| Crystal | Space group | Case | Theory | Remark | Result |
|---|---|---|---|---|---|
| TiRhCu$_{4}$ | F$\bar{4}$3m | - | DFT (r2SCAN) | - | lattice constant a 6.693 Å; crystal density 8.971 g/cc; average nearest-neighbor distance ⟨d$_{NN}$⟩ 2.501 Å |
| calcium thioaluminate (CaAl$_{2}$S$_{4}$) | I422 | - | DFT (PBEsol) | - | lowest Γ-point phonon frequency excluding acoustic modes (imaginary reported as negative) 74.64 cm⁻¹; average ε$_{∞}$ 5.276; direction-averaged CLTE at 300 K 15.85 ×10⁻⁶ K⁻¹; α$_{⊥c}$(300 K) 19.62 ×10⁻⁶ K⁻¹; linear thermal expansion coefficient parallel to the c axis at 300 K 8.302 ×10⁻⁶ K⁻¹; mode-averaged Grüneisen parameter at T = 300 K 1.172 |
| NiAlGe | F$\bar{4}$3m | under an applied pressure of 8 GPa | DFT (r2SCAN) | - | mean atomic volume 13.8 A^3/atom |
| Ca$_{4}$AsBiO | I4mm | - | AM05 | - | mean atomic volume 24.5 A^3/atom |
| YCuIn$_{5}$ | P4/mmm | - | SevenNet-l3i5 (machine-learned potential) | without LO-TO splitting | highest-frequency Γ mode without LO–TO splitting 112 cm⁻¹ |
| TaPd2Ni | P4/mmm | - | DFT (r2SCAN) | - | magnetization M 0.20 μB per atom |
| rock-salt NbC | Fm-3m | - | LDA (VWN) | - | electronic DOS in a window of about ±0.2 eV centered on the Fermi energy 0.370 states/eV per atom; average v$_{F}$ 8.001 10⁵ m/s |
| Na$_{2}$CaPbBr$_{6}$ | R3 | - | SCAN | - | calculated band gap 4.25 eV |